Simulation summary

When SiH3Cl* → SiH2Cl* + H* on Si-terminated tetragonal WSi2(112) with 14.5 preadsorbed Si atoms/nm² (lateral cell area: 1.24 nm²) is calculated with optB88-vdW//rev-vdW-DF2 (remark: not checked against measurements; the surface itself rearranges; the layer rearranges into a lower form than its reference; an adsorbed state may be short-lived; the search may have missed a lower arrangement of the layer), the reaction energy (each species adsorbed separately) is -1.63 eV.
When a Cd-on-Si substitution (Cd_Si) in 4H-silicon carbide (P6_3mc, no. 186) (4H polytype, charge -1, spin 1/2, on the hexagonal site of Si, about C1 symmetry, nucleus: Cd with 4 C at 2.13 to 2.22 Å, part of the defect, 2.22 Å from the atom with the most spin) is calculated with DD-PBE0 on HSE06 geometries, the net spin on the atom (in its Voronoi cell) is 0.078 electrons.
We ran RPBE on r²SCAN+rVV10 geometries on a shorted capacitor of polar (Pca21) ZrO2 (111) between Co(0001) electrodes (6 cation planes thick, hcp Co strained to fit the film, abrupt single-domain model, polarization counted from cubic fluorite) (remark: the same calculation in HSE06 missed its lab check; an electrode reconstructed) and found that its electron barrier (interface that the polarization points away from) is 1.25 eV, its electron barrier (interface that the polarization points toward) is 1.29 eV, its hole barrier (interface that the polarization points away from) is 2.66 eV and its hole barrier (interface that the polarization points toward) is 2.62 eV.
When N on O's site next to N on O's site in monoclinic HfO2 (P21/c) (on the O site with 3 Hf neighbours at a mean 2.08 Å and the O site with 3 Hf neighbours at a mean 2.08 Å, net spin 1 μB at charge +3 and 2 μB at charge +2, in a metastable form at charge +2) is calculated with DD-r²SCAN (remark: it has rearranged away from the named sites; such barriers missed their lab check, and real ones can be far lower), the classical capture barrier from the configuration-coordinate curves (electron capture at charge +3) is 1.94 eV and the Marcus capture barrier (electron capture at charge +3) is 0.93 eV.
When vacancy-mediated Li diffusion in rhodium aluminide (Pm-3m, no. 221) (substitutional on the Rh site, paired with V_Rh) is calculated with optB86b-vdW on r²SCAN geometries (remark: the same calculation in r2SCAN missed its lab check; an upper bound), the activation energy of diffusion at a fixed vacancy concentration is 3.27 eV.
We ran rev-vdW-DF2 on the reaction Mo(NH3)(CO)6* → Mo(NH3)(CO)5* + CO* on Mo/N-terminated β-Mo2N(001) (remark: this method missed its lab check; the path may rise further; only an estimate, as no saddle converged) and found that its activation barrier from the adsorbed reactant is 0.01 eV.
When a Hf–Mg defect pair (Hf_Al–Mg_Al) in θ-aluminum oxide (charge +1, spin 1/2, on the Al site with 6 O at a mean 1.93 Å and the Al site with 6 O at a mean 1.93 Å, about C1 symmetry, nucleus: Mg with 6 O at 1.97 to 2.09 Å, part of the defect, 2.08 Å from the atom with the most spin) is calculated with r²SCAN on HSE06 geometries (remark: HSE06, which gave the structure, may spread the hole too far), the quadrupole coupling eQVzz/h of ²⁵Mg is 5.86 MHz and the net spin on the atom (in its Voronoi cell) is -0.004 electrons.
When a freestanding NW (wire axis ∥ [100], D = 0.94 nm) of zirconium trialuminide (I4/mmm, no. 139) (D023, Al12Zr4 per 16-atom repeat) is calculated with RPBE on rescaled r²SCAN geometries (remark: its moments gain little, and may vanish with more k-points), the largest atomic magnetic moment is 0.11 μB, the lowest atomic magnetic moment (negative if opposed to the largest) is 0.00 μB and the net sum of the atomic magnetic moments (per 16-atom cell) is 0.34 μB.
We ran r²SCAN with HSE06 band edges on an interstitial C atom (C_i) in ordered Ga0.875Al0.125As (F-43m, no. 216) (ordered alloy, at the chemical-potential limit that minimizes the defect formation energy, μ_C = 0 eV referenced to the element) (remark: a lower state may be missing; not checked against measurements) and found that its formation energy with Fermi level at valence band top (charge +2) is 4.49 eV, its formation energy with Fermi level at valence band top (charge +1) is 4.34 eV, its formation energy with Fermi level at valence band top (charge 0) is 4.62 eV, its formation energy with Fermi level at valence band top (charge -1) is 5.59 eV, its formation energy with Fermi level at valence band top (charge -2) is 7.31 eV and its formation energy with Fermi level in mid gap is 4.62 eV.
We ran DFT-r2SCAN on a Zn atom (bonded to 4 O; 2.19 Å from the defect) at an O vacancy (charge +2; the missing O was bonded to 1 In and 3 Zn; nearest metals Zn at 2.2 Å, Zn at 2.2 Å, Zn at 2.3 Å, In at 2.4 Å and Zn at 3.0 Å) in amorphous 1:3:6 indium-gallium-zinc oxide (remark: not checked against measurements; a learned potential made the glass; includes a lasting rearrangement of the glass; without the cell's charged background, about 0.2 eV higher per unit of positive charge; with the core hole its sign may differ) and found that its initial-state Zn 1s binding-energy shift (relative to its element's mean in the defect-free film) is 0.32 eV and its initial-state Zn 1s binding-energy shift (relative to the same atom without the defect) is 0.26 eV.
When the ligand transfer F* + TiCl4 → Cl* + TiFCl3, which hands Cl to a top Cd atom (originally bonded to 7 F) on CdF2(111) (1.50 nm² cell) is calculated with RPBE//r²SCAN+rVV10 (remark: not checked against measurements), the adsorption energy before reaction (negative if bound) is 0.14 eV, the reaction energy (from the separated reactants to the separated products) is -0.77 eV, the reaction energy (from the separated reactants to the adsorbed products, before desorption) is -0.54 eV and the desorption energy of the gaseous product is -0.22 eV.
When the reaction Co(Me-amd)2(g) + 2 SiH3N(CH3)2(g) → CoSi2(s) + 2 CH3CHNCH3(g) + 2 CH3NCH2(g) + 2 HCN(g) + 5 H2(g) (Me-amd: N,N'-dimethylacetamidinate) is calculated with optB88-vdW//rev-vdW-DF2 (remark: this method missed its lab check, putting depositions too far uphill), the electronic reaction energy is 4.12 eV, the reaction free energy with each gas at 1 bar (200 °C) is -1.79 eV, the reaction free energy with each gas at 1 bar (300 °C) is -2.82 eV and the reaction free energy with each gas at 1 bar (400 °C) is -3.86 eV.
We ran PBEsol (partly with r²SCAN force constants) + T-matrix and Boltzmann transport on a W-on-In substitution (W_In) in indium arsenide (charge state +1, 2 unpaired electrons, free-carrier scattering neglected, defect concentration 1 × 10²⁰ cm⁻³) (remark: the same calculation in r2SCAN missed its lab check on dopants that give free carriers; the defect's scattering is probably a little low; leaves out scattering by the defect's spin or reorientation; the host's gap nearly or wholly closes in this functional) and found that its lattice thermal conductivity at 300 K (with only the defect's force-constant change) is 14.6 W/(m K).
When Zr interstitial in hydrogenated amorphous silicon carbonitride (a-SiCN:H, 39 at.% H) (charge: 0, configurational average over supercells) is calculated with PBEsol on r²SCAN geometries (remark: not checked against measurements; the glass is a bond-switching model; a lower path may be missing), the barrier to migrate 10 Å from its lowest site is 5.12 eV.
We ran PBEsol ΔSCF on r²SCAN+rVV10 geometries on a Cl atom (bonded to Mo; Cl-Mo 2.54 Å) of intact adsorbed MoO2Cl2 on AlN (10-10) face with all top aluminum sites singly occupied by NH2 and all top nitrogen sites singly occupied by hydrogen (1.08 nm⁻² coverage) (remark: its lab check passed, but had no case like this) and found that its core-level Cl 2p3/2 binding energy (from the vacuum level of the adsorbate-free surface, calibrated to one measured line) is 202.07 eV.
When Bi migration by the vacancy mechanism in TaSi2 (P6222) (on Si's site, paired with a vacancy of Si) is calculated with PBEsol on r²SCAN geometries (remark: not checked against measurements), the solute-vacancy binding energy (positive if they attract) is 0.96 eV.
When the reactant complex of the gas-phase reaction Zr(N(CH3)2)4 + C6H5OH → Zr(OC6H5)(N(CH3)2)3 + HN(CH3)2 (singlet; second reactant: a molecular model of a phenolic hydroxyl; surface modeled: an oxidised carbon mask, or a resist) is calculated with r²SCAN-D4//ωB97X-D3(BJ) (remark: not checked against measurements), the enthalpy at 298 K relative to the separated reactants is -46.0 kJ/mol.
We ran HSE06 on r²SCAN geometries on an O atom (bonded to 3 In and 1 Zn; 3.15 Å from the defect) at interstitial H (charge +1; as a hydroxyl; nearest metals Zn at 2.4 Å, In at 2.6 Å, In at 2.8 Å, In at 2.8 Å and In at 3.4 Å) in amorphous In-Zn oxide (In:Zn = 2:1) (remark: such values missed their lab check; a learned potential made the glass; includes a lasting rearrangement of the glass) and found that its quadrupole coupling C_Q of ¹⁷O is -3.37 MHz.
When the reaction SiH2Cl2(g) + NH2* → NH(SiH2Cl)* + HCl(g) (exchange with a surface group; the molecule's Si atom gives one of its own H atoms to the leaving group, and takes the surface's) at a surface Ga atom on H-terminated GaN(0001) apart from the reaction site (three-quarters of the surface atoms H-terminated, an adjacent Ga among them, A = 1.05 nm² per cell) is calculated with r²SCAN+rVV10 (remark: other bonds change too; the saddle covers only a later part of the step; the surface rearranged as it relaxed), the lower bound on the transition state's imaginary frequency is 172 cm-1.
When an O atom (bonded to 2 Ga and 1 Zn; 3.39 Å from the defect) at an O vacancy (charge +2; the missing O was bonded to 2 Ga and 1 Zn; nearest metals Ga at 2.5 Å, Zn at 2.7 Å, Ga at 2.7 Å, Ga at 2.9 Å and Ga at 3.1 Å) in amorphous 1:2:1 indium-gallium-zinc oxide is calculated with HSE06 on r²SCAN geometries (remark: such values missed their lab check; a learned potential made the glass), the quadrupole coupling C_Q of ¹⁷O is 5.79 MHz.
When the band of the Si-O stretch of O bonded to Si and Zr (mixed with the Zr-O stretch of O bonded to Si and Zr; one mode per cell) at the reacting site after the step O-SiMe3* + ZrCl4 → O-ZrCl3* + SiMe3Cl (earlier: SiMe3(NMe2) binds at O-H and loses NMe2 as HNMe2) on hydroxylated α-cristobalite SiO2(101) (single silanols, 4.9 OH/nm²) (A_cell = 1.6 nm²) is calculated with DFT-PBEsol (remark: not checked against measurements; the product may have lower forms), the infrared intensity (per cell, field normal to the surface) is 420 km/mol.
When an O atom (bonded to 1 Ga and 2 Zn; 3.44 Å from the defect) at interstitial H (charge +1; as a hydroxyl; nearest metals Ga at 2.4 Å, Zn at 2.4 Å, Zn at 2.5 Å, Zn at 2.9 Å and Zn at 3.0 Å) in amorphous Ga-Zn mixed oxide with a molar Ga-to-Zn ratio of 1:2 is calculated with HSE06 on r²SCAN geometries (remark: such values missed their lab check; a learned potential made the glass; includes a lasting rearrangement of the glass), the quadrupole coupling C_Q of ¹⁷O is 5.26 MHz.
When a Be–vacancy defect pair (Be_C–V_C) in cubic diamond (carbon) (charge -1, spin 1/2, about Cs symmetry, nucleus: C with 4 C at 1.54 to 1.55 Å, 2.45 Å from the atom with the most spin) is calculated with r²SCAN on HSE06 geometries (remark: in a test radical the isotropic part was over 25% off the all-electron value), the isotropic ¹³C hyperfine coupling a is 29.2 MHz and the axial ¹³C hyperfine coupling b (A∥ = a + 2b) is 4.10 MHz.
When an O atom (bonded to 1 In and 3 Zn at 1.94 to 2.24 Å) (the higher in coupling of 2 such) in amorphous In-Zn mixed oxide with a molar In-to-Zn ratio of 1:5 (melt-quench model no. 5, without defects) is calculated with LAK on r²SCAN geometries (remark: such values missed their lab check; a learned potential made the glass), the quadrupole coupling C_Q of ¹⁷O is -1.63 MHz.